Relaxed structures from a DFT study of an Al vacancy near the interface of pseudomorphic Al0.25Ga0.75N on GaN(0001)

They can include metastable forms and reference structures, such as a clean host or a free molecule. Learned potentials proposed many of the starting structures, and made any amorphous part.

A periodic cell (Al39Ga280N320, charge -3), relaxed in HSE06:
639
Lattice="12.7344 11.0283 0 -12.7344 11.0283 0 0 0 25.7721" pbc="T T T"
N -0.002 1.84 0.714
N -4.779 4.594 0.716
N -1.592 4.594 0.715
N 1.586 4.596 0.713
N 4.777 4.593 0.692
N -6.368 7.35 0.669
N -3.185 7.353 0.714
N -0.002 7.353 0.669
N 3.18 7.357 0.712
N 6.366 7.356 0.668
N -11.142 10.107 0.713
N -7.962 10.105 0.712
N -4.775 10.105 0.712
N -1.595 10.107 0.713
N 1.592 10.109 0.714
N 4.772 10.11 0.714
N 7.96 10.11 0.714
N 11.14 10.109 0.714
N -9.555 12.864 0.668
N -6.368 12.87 0.692
N -3.182 12.864 0.668
N 0 12.869 0.714
N 3.183 12.867 0.671
N 6.366 12.87 0.716
N 9.549 12.867 0.671
N -4.78 15.622 0.692
N -1.588 15.624 0.713
N 1.59 15.622 0.715
N 4.777 15.622 0.716
N -3.182 18.385 0.712
N 0 18.381 0.669
N 3.183 18.381 0.714
Ga -3.185 3.671 1.336
Ga 0 3.676 1.346
Ga 3.187 3.673 1.319
Ga -4.781 6.437 1.335
Ga -1.588 6.436 1.334
Ga 1.586 6.436 1.331
Ga 4.779 6.431 1.319
Ga -9.551 9.191 1.345
Ga -6.368 9.185 1.331
Ga -3.185 9.191 1.345
Ga -0.001 9.185 1.333
Ga 3.182 9.19 1.345
Ga 6.366 9.184 1.332
Ga 9.55 9.19 1.345
Ga -11.138 11.95 1.331
Ga -7.961 11.953 1.319
Ga -4.776 11.953 1.319
Ga -1.598 11.95 1.331
Ga 1.595 11.95 1.334
Ga 4.769 11.95 1.335
Ga 7.963 11.95 1.335
Ga 11.137 11.95 1.334
Ga -6.368 14.704 1.326
Ga -3.189 14.701 1.319
Ga -0.002 14.705 1.346
Ga 3.182 14.699 1.336
Ga 6.366 14.705 1.35
Ga -4.782 17.459 1.319
Ga -1.588 17.464 1.331
Ga 1.586 17.464 1.334
Ga 4.779 17.465 1.335
Ga -0.001 20.213 1.333
N -3.185 3.674 3.295
N -0.002 3.676 3.3
N 3.183 3.675 3.282
N -4.778 6.434 3.294
N -1.591 6.434 3.293
N 1.588 6.435 3.29
N 4.776 6.434 3.283
N -9.553 9.19 3.3
N -6.368 9.187 3.291
N -3.184 9.19 3.299
N -0.001 9.188 3.292
N 3.182 9.191 3.3
N 6.366 9.19 3.291
N 9.55 9.191 3.3
N -11.143 11.948 3.291
N -7.961 11.948 3.282
N -4.775 11.948 3.282
N -1.594 11.948 3.291
N 1.593 11.949 3.293
N 4.773 11.95 3.294
N 7.959 11.95 3.294
N 11.139 11.949 3.293
N -6.368 14.704 3.286
N -3.185 14.703 3.283
N 0 14.704 3.3
N 3.183 14.703 3.295
N 6.366 14.705 3.304
N -4.778 17.462 3.283
N -1.59 17.463 3.29
N 1.589 17.463 3.293
N 4.776 17.462 3.294
N -0.002 20.216 3.292
Ga -0.001 1.837 3.929
Ga -4.775 4.596 3.933
Ga -1.593 4.596 3.931
Ga 1.594 4.595 3.924
Ga 4.775 4.595 3.918
Ga -6.368 7.353 3.934
Ga -3.185 7.352 3.93
Ga -0.001 7.352 3.932
Ga 3.184 7.35 3.924
Ga 6.366 7.35 3.924
Ga -11.145 10.11 3.928
Ga -7.959 10.112 3.924
Ga -4.778 10.112 3.924
Ga -1.592 10.11 3.928
Ga 1.59 10.11 3.929
Ga 4.775 10.11 3.929
Ga 7.957 10.11 3.929
Ga 11.142 10.11 3.929
Ga -9.55 12.867 3.924
Ga -6.368 12.867 3.918
Ga -3.187 12.867 3.924
Ga -0.002 12.865 3.929
Ga 3.182 12.866 3.935
Ga 6.366 12.866 3.932
Ga 9.55 12.866 3.935
Ga -4.777 15.623 3.918
Ga -1.596 15.623 3.924
Ga 1.591 15.624 3.931
Ga 4.773 15.625 3.932
Ga -3.186 18.378 3.924
Ga -0.002 18.381 3.932
Ga 3.182 18.38 3.93
N -0.002 1.838 5.884
N -4.776 4.596 5.888
N -1.593 4.596 5.886
N 1.591 4.595 5.88
N 4.774 4.595 5.874
N -6.368 7.352 5.888
N -3.185 7.352 5.886
N -0.002 7.353 5.886
N 3.182 7.352 5.88
N 6.366 7.353 5.879
N -11.145 10.109 5.883
N -7.96 10.109 5.88
N -4.777 10.109 5.88
N -1.592 10.109 5.883
N 1.59 10.11 5.885
N 4.774 10.111 5.884
N 7.958 10.111 5.884
N 11.142 10.11 5.885
N -9.552 12.866 5.879
N -6.368 12.866 5.874
N -3.185 12.866 5.879
N 0 12.866 5.884
N 3.183 12.867 5.889
N 6.366 12.867 5.888
N 9.55 12.867 5.889
N -4.776 15.624 5.874
N -1.593 15.624 5.88
N 1.591 15.624 5.886
N 4.774 15.624 5.888
N -3.185 18.381 5.88
N -0.001 18.381 5.886
N 3.182 18.38 5.886
Ga -3.184 3.677 6.527
Ga 0.001 3.676 6.524
Ga 3.184 3.677 6.519
Ga -4.776 6.434 6.527
Ga -1.593 6.434 6.527
Ga 1.592 6.433 6.522
Ga 4.774 6.431 6.519
Ga -9.551 9.192 6.524
Ga -6.368 9.193 6.523
Ga -3.185 9.192 6.524
Ga -0.001 9.191 6.526
Ga 3.182 9.189 6.524
Ga 6.366 9.189 6.521
Ga 9.55 9.189 6.524
Ga -11.143 11.948 6.521
Ga -7.959 11.948 6.519
Ga -4.778 11.948 6.519
Ga -1.594 11.948 6.521
Ga 1.589 11.947 6.526
Ga 4.774 11.946 6.527
Ga 7.958 11.946 6.527
Ga 11.143 11.947 6.526
Ga -6.368 14.704 6.516
Ga -3.187 14.705 6.519
Ga -0.003 14.705 6.524
Ga 3.182 14.705 6.527
Ga 6.366 14.705 6.528
Ga -4.777 17.459 6.519
Ga -1.594 17.461 6.522
Ga 1.59 17.462 6.527
Ga 4.774 17.463 6.528
Ga -0.001 20.219 6.526
N -3.185 3.677 8.48
N -0.001 3.676 8.477
N 3.183 3.677 8.467
N -4.776 6.434 8.48
N -1.593 6.434 8.479
N 1.591 6.433 8.472
N 4.774 6.433 8.467
N -9.553 9.19 8.477
N -6.368 9.19 8.473
N -3.184 9.19 8.477
N -0.001 9.19 8.478
N 3.183 9.191 8.477
N 6.366 9.192 8.472
N 9.549 9.191 8.477
N -11.146 11.946 8.472
N -7.959 11.947 8.467
N -4.777 11.947 8.467
N -1.591 11.946 8.472
N 1.591 11.947 8.478
N 4.774 11.948 8.479
N 7.958 11.948 8.479
N 11.141 11.947 8.478
N -6.368 14.704 8.466
N -3.185 14.705 8.467
N -0.001 14.704 8.477
N 3.182 14.705 8.48
N 6.366 14.705 8.483
N -4.776 17.461 8.467
N -1.593 17.462 8.472
N 1.59 17.462 8.479
N 4.774 17.462 8.48
N -0.002 20.218 8.478
Ga 0.001 1.837 9.121
Ga -4.775 4.598 9.123
Ga -1.591 4.596 9.123
Ga 1.595 4.596 9.119
Ga 4.776 4.594 9.119
Ga 3.184 7.348 9.119
Ga -6.368 7.356 9.121
Ga -3.183 7.353 9.123
Ga 0.002 7.351 9.121
Ga 6.366 7.35 9.112
Ga -11.145 10.111 9.121
Ga -7.958 10.113 9.119
Ga -4.778 10.113 9.119
Ga -1.592 10.111 9.121
Ga 1.59 10.109 9.122
Ga 4.776 10.108 9.121
Ga 7.956 10.108 9.121
Ga 11.142 10.109 9.122
Ga -9.551 12.867 9.112
Ga -6.368 12.868 9.119
Ga -3.186 12.867 9.112
Ga -0.003 12.865 9.121
Ga 3.182 12.866 9.12
Ga 6.366 12.865 9.123
Ga 9.55 12.866 9.12
Ga -4.778 15.622 9.119
Ga -1.597 15.624 9.119
Ga 1.589 15.624 9.123
Ga 4.772 15.626 9.123
Ga -3.187 18.377 9.119
Ga -0.004 18.38 9.121
Ga 3.181 18.381 9.123
N -0.002 1.835 11.071
N -4.774 4.598 11.076
N -1.594 4.596 11.074
N 1.592 4.598 11.065
N 4.773 4.596 11.06
N -3.183 7.35 11.074
N -6.368 7.354 11.07
N 0.002 7.351 11.069
N 3.181 7.35 11.065
N 6.366 7.356 11.05
N -11.148 10.11 11.072
N -7.958 10.109 11.065
N -4.779 10.109 11.065
N -1.589 10.11 11.072
N 1.589 10.111 11.073
N 4.777 10.111 11.072
N 7.955 10.111 11.071
N 11.143 10.111 11.073
N -9.555 12.864 11.05
N -6.368 12.864 11.06
N -3.182 12.864 11.05
N -0.001 12.864 11.071
N 3.183 12.867 11.069
N 6.366 12.865 11.075
N 9.549 12.867 11.069
N -4.775 15.624 11.06
N -1.595 15.626 11.065
N 1.592 15.625 11.074
N 4.772 15.626 11.076
N -3.184 18.378 11.065
N -0.004 18.38 11.069
N 3.181 18.378 11.074
Ga -3.183 3.675 11.719
Ga 0.006 3.677 11.71
Ga 3.188 3.671 11.72
Ga -4.778 6.439 11.72
Ga -1.588 6.435 11.72
Ga 1.596 6.431 11.725
Ga 4.78 6.431 11.719
Ga -9.549 9.195 11.711
Ga -6.368 9.197 11.725
Ga -3.187 9.195 11.71
Ga -0.001 9.187 11.721
Ga 3.184 9.185 11.71
Ga 6.366 9.181 11.719
Ga 9.548 9.185 11.71
Ga 1.59 11.948 11.72
Ga 4.772 11.946 11.719
Ga 7.96 11.946 11.719
Ga 11.142 11.948 11.72
Ga -11.136 11.951 11.719
Ga -7.962 11.953 11.72
Ga -4.775 11.953 11.72
Ga -1.6 11.951 11.719
Ga -6.368 14.704 11.728
Ga -3.19 14.7 11.72
Ga -0.008 14.705 11.71
Ga 3.18 14.703 11.719
Ga 6.366 14.706 11.708
Ga -4.783 17.459 11.719
Ga -1.598 17.459 11.725
Ga 1.585 17.464 11.72
Ga 4.776 17.467 11.72
Ga -0.002 20.216 11.721
N 3.172 3.627 13.649
N -0.002 3.676 13.649
N 4.811 6.466 13.649
N -9.554 9.188 13.65
N -3.183 9.188 13.65
N 3.183 9.192 13.649
N 9.549 9.192 13.649
N -8.007 11.961 13.649
N -4.73 11.961 13.649
N -6.368 14.703 13.647
N -3.175 14.656 13.649
N 0 14.704 13.649
N -4.813 17.494 13.649
N -3.186 3.643 13.675
N -1.56 6.449 13.675
N 1.566 6.448 13.675
N -4.807 6.453 13.676
N -6.368 9.16 13.676
N 0.003 9.153 13.675
N 6.366 9.165 13.672
N -11.122 11.959 13.672
N -1.615 11.959 13.672
N 1.623 11.966 13.674
N 4.745 11.968 13.675
N 7.987 11.969 13.675
N 11.109 11.966 13.674
N 3.184 14.671 13.675
N 6.366 14.707 13.652
N -1.569 17.476 13.675
N 1.557 17.478 13.675
N 4.804 17.481 13.676
N -0.005 20.181 13.675
Ga 0.002 1.842 14.297
Ga -4.778 4.598 14.296
Ga -1.585 4.593 14.297
Ga 1.61 4.585 14.313
Al 0.009 7.347 14.285
Ga 3.201 7.342 14.312
Al 6.366 7.345 14.281
Al -6.368 7.363 14.285
Ga -3.181 7.359 14.298
Ga -11.142 10.108 14.299
Ga -7.961 10.129 14.313
Ga -4.776 10.129 14.313
Ga -1.595 10.108 14.299
Ga 1.597 10.106 14.297
Ga 4.772 10.105 14.297
Ga 7.96 10.105 14.297
Ga 11.136 10.106 14.297
Al -9.546 12.869 14.281
Al -3.19 12.869 14.281
Ga -0.005 12.87 14.297
Al 3.182 12.867 14.282
Ga 6.366 12.869 14.295
Al 9.55 12.867 14.282
Ga -1.612 15.613 14.313
Ga 1.582 15.621 14.297
Ga 4.775 15.627 14.296
Ga -3.203 18.37 14.312
Al -0.012 18.376 14.285
Ga 3.178 18.387 14.298
Ga 4.786 4.588 14.352
Ga -6.368 12.879 14.352
Ga -4.788 15.616 14.352
N 4.578 4.708 16.18
N -6.368 7.346 16.176
N -0.001 7.352 16.177
N 6.366 7.371 16.17
N -6.368 12.637 16.18
N -9.567 12.857 16.171
N -3.17 12.857 16.171
N 3.187 12.87 16.176
N 9.545 12.87 16.176
N -4.581 15.737 16.181
N -0.001 18.381 16.177
N -0.008 1.871 16.252
N -4.811 4.579 16.251
N -1.579 4.571 16.251
N 1.504 4.574 16.253
N -3.174 7.369 16.252
N 3.159 7.44 16.253
N -8.023 10.041 16.254
N -4.713 10.041 16.254
N -11.124 10.085 16.253
N -1.613 10.085 16.253
N 1.618 10.109 16.251
N 4.745 10.105 16.252
N 7.987 10.105 16.252
N 11.114 10.109 16.251
N 0.006 12.899 16.252
N 6.366 12.908 16.251
N -1.507 15.603 16.253
N 1.577 15.599 16.251
N 4.809 15.607 16.251
N 3.171 18.398 16.252
N -3.161 18.469 16.253
Ga 3.203 3.68 16.843
Ga 1.604 6.427 16.841
Ga 4.781 6.413 16.843
Ga -6.368 9.202 16.84
Ga -7.947 11.961 16.843
Ga -4.79 11.961 16.843
Ga -3.206 14.708 16.843
Al 6.366 14.708 16.85
Ga -4.783 17.442 16.843
Ga -1.606 17.456 16.841
Ga -3.192 3.669 16.854
Al -0.014 3.674 16.852
Ga -4.783 6.443 16.851
Ga -1.575 6.43 16.852
Al -9.564 9.176 16.851
Al -3.173 9.176 16.851
Ga 0.005 9.18 16.852
Al 3.178 9.206 16.852
Ga 6.366 9.171 16.852
Al 9.554 9.206 16.852
Ga -11.127 11.955 16.851
Ga -1.61 11.955 16.851
Ga 1.595 11.958 16.855
Ga 4.769 11.953 16.854
Ga 7.963 11.954 16.854
Ga 11.137 11.958 16.855
Al 0.011 14.702 16.852
Ga 3.189 14.698 16.854
Ga 1.573 17.458 16.852
Ga 4.781 17.472 16.851
Ga -0.008 20.208 16.852
N -0.014 3.673 18.748
N -9.562 9.178 18.748
N -3.175 9.178 18.748
N 3.18 9.205 18.748
N 9.552 9.205 18.748
N 0.011 14.702 18.748
N 6.366 14.706 18.744
N -3.19 3.64 18.815
N 3.162 3.633 18.815
N -1.558 6.447 18.814
N -4.808 6.451 18.813
N 1.558 6.453 18.81
N 4.801 6.473 18.815
N -6.368 9.149 18.809
N 0.003 9.152 18.814
N 6.366 9.161 18.816
N -8.007 11.949 18.815
N -4.73 11.949 18.815
N -11.118 11.962 18.815
N -1.619 11.962 18.815
N 1.626 11.97 18.815
N 4.743 11.972 18.814
N 7.989 11.972 18.814
N 11.106 11.97 18.815
N -3.164 14.662 18.815
N 3.188 14.668 18.815
N -4.803 17.501 18.815
N -1.56 17.481 18.81
N 1.556 17.476 18.814
N 4.806 17.479 18.813
N -0.005 20.181 18.814
N -6.368 14.704 19.115
Ga 0.002 1.846 19.412
Ga -4.784 4.594 19.413
Ga -1.586 4.589 19.414
Ga 1.589 4.588 19.403
Ga 4.789 4.587 19.377
Al 0.006 7.349 19.407
Al 6.366 7.343 19.405
Al -6.368 7.358 19.407
Ga -3.18 7.358 19.412
Ga 3.189 7.359 19.403
Ga -11.138 10.106 19.41
Ga -7.969 10.11 19.402
Ga -4.768 10.11 19.402
Ga -1.598 10.106 19.41
Ga 1.598 10.108 19.413
Ga 4.769 10.105 19.412
Ga 7.963 10.105 19.412
Ga 11.134 10.108 19.413
Al -9.544 12.87 19.405
Ga -6.368 12.882 19.377
Al -3.193 12.87 19.405
Ga -0.005 12.874 19.412
Al 3.183 12.868 19.413
Ga 6.366 12.876 19.413
Al 9.549 12.868 19.413
Ga -4.791 15.615 19.377
Ga -1.592 15.616 19.403
Ga 1.584 15.618 19.414
Ga 4.782 15.622 19.413
Ga -3.191 18.387 19.403
Al -0.008 18.378 19.407
Ga 3.178 18.386 19.412
N -6.368 7.347 21.303
N -0.004 7.353 21.304
N 6.366 7.358 21.308
N -9.556 12.864 21.308
N -3.181 12.864 21.308
N 3.184 12.868 21.307
N 9.548 12.868 21.307
N 0.001 18.382 21.304
N -0.004 1.875 21.377
N -4.811 4.576 21.376
N -1.567 4.575 21.377
N 1.542 4.579 21.374
N 4.755 4.607 21.399
N -3.183 7.383 21.376
N 3.173 7.404 21.373
N -11.114 10.088 21.376
N -7.999 10.074 21.373
N -4.738 10.074 21.373
N -1.623 10.088 21.376
N 1.621 10.097 21.377
N 4.742 10.096 21.377
N 7.99 10.096 21.377
N 11.111 10.097 21.377
N -6.368 12.843 21.399
N 0.001 12.904 21.377
N 6.366 12.906 21.376
N -4.757 15.635 21.399
N -1.544 15.607 21.373
N 1.565 15.603 21.377
N 4.808 15.604 21.376
N -3.175 18.432 21.373
N 3.181 18.411 21.376
Al -6.368 14.704 21.818
Ga -3.187 3.668 21.973
Al -0.003 3.677 21.972
Ga 3.177 3.673 21.967
Ga -4.784 6.439 21.971
Ga -1.583 6.436 21.971
Ga 1.586 6.437 21.964
Ga 4.774 6.439 21.967
Al -9.553 9.187 21.97
Ga -6.368 9.184 21.963
Al -3.184 9.187 21.97
Ga -0.001 9.182 21.969
Al 3.18 9.193 21.971
Ga 6.366 9.178 21.968
Al 9.552 9.193 21.971
Ga -7.965 11.943 21.966
Ga -4.772 11.943 21.966
Ga -11.132 11.953 21.968
Ga -1.605 11.953 21.968
Ga 1.596 11.954 21.972
Ga 4.767 11.952 21.972
Ga 7.965 11.951 21.972
Ga 11.136 11.954 21.972
Ga -3.18 14.702 21.967
Al 0 14.705 21.972
Ga 3.184 14.697 21.973
Al 6.366 14.705 21.975
Ga -4.776 17.468 21.967
Ga -1.589 17.465 21.964
Ga 1.581 17.464 21.971
Ga 4.782 17.467 21.971
Ga -0.001 20.21 21.969
N -6.368 14.704 23.808
N -3.187 3.637 23.935
N 3.172 3.632 23.937
N -0.005 3.676 23.871
N -4.811 6.452 23.933
N -1.558 6.452 23.934
N 1.555 6.454 23.931
N 4.807 6.465 23.937
N -6.368 9.148 23.93
N 0 9.15 23.933
N -9.554 9.186 23.87
N -3.182 9.186 23.87
N 3.182 9.195 23.871
N 6.366 9.158 23.933
N 9.55 9.195 23.871
N -11.115 11.964 23.933
N -8.004 11.96 23.937
N -4.733 11.96 23.937
N -1.622 11.964 23.933
N 1.627 11.969 23.935
N 4.74 11.97 23.934
N 7.992 11.97 23.934
N 11.105 11.969 23.934
N -3.174 14.66 23.937
N 0.003 14.704 23.871
N 3.184 14.665 23.935
N 6.366 14.705 23.872
N -4.81 17.493 23.937
N -1.558 17.482 23.931
N 1.556 17.48 23.934
N 4.809 17.48 23.933
N -0.003 20.178 23.933
Ga -0.001 1.843 24.528
Ga -4.781 4.594 24.531
Ga -1.588 4.593 24.529
Ga 1.588 4.593 24.525
Ga 4.79 4.586 24.487
Al -6.368 7.354 24.538
Ga -3.184 7.357 24.528
Al 0.001 7.352 24.537
Ga 3.184 7.357 24.525
Al 6.366 7.354 24.535
Ga -11.14 10.106 24.526
Ga -7.964 10.108 24.525
Ga -4.773 10.108 24.525
Ga -1.597 10.106 24.526
Ga 1.595 10.108 24.528
Ga 4.77 10.107 24.528
Ga 7.962 10.107 24.528
Ga 11.137 10.107 24.528
Al -9.554 12.865 24.535
Ga -6.368 12.885 24.487
Al -3.183 12.865 24.535
Ga -0.002 12.872 24.528
Al 3.183 12.867 24.541
Ga 6.366 12.872 24.531
Al 9.549 12.867 24.541
Ga -4.793 15.614 24.487
Ga -1.591 15.621 24.525
Ga 1.586 15.621 24.529
Ga 4.779 15.622 24.531
Ga -3.186 18.385 24.525
Al -0.003 18.38 24.537
Ga 3.181 18.385 24.528
